DFT results

crystal  theory  remark  E_elec(products) − E_elec(reactants) [eV]  reaction free energy ΔG(T = 200 °C, pi = 1 bar for each gas) [eV]  reaction free energy ΔG(T = 300 °C, pi = 1 bar for each gas) [eV]  reaction free energy ΔG(T = 400 °C, pi = 1 bar for each gas) [eV]
reaction 1/2 [Al(N(CH3)2)3]2(g) + 1/4 [CuCl]4(g) → Cu(s) + Al(N(CH3)2)2Cl(g) + CH3NCH2(g) + 1/2 H2(g)  RPBE//rev-vdW-DF2  this method missed its lab check, putting depositions too far uphill  0.56  -1.03  -1.32  -1.60